Calculated properties

copper beryllium gallium telluride CuBe2GaTe4 [I-4, tetragonal] / r2SCAN+rVV10 / mass density: 5.58 g cm⁻³ / decomposition energy ΔEd (compound minus competing phases): 13 meV per atom / cohesive energy of the solid: 3.48 eV per atom
FeCo intermetallic [Fd-3m, cubic], single nickel impurity atom / r2SCAN / nickel heat of solution: 0.04 eV / solution energy of Ni at the solubility limit: 0.12 eV / Ni-induced volume change per dopant atom: -1.0 Å3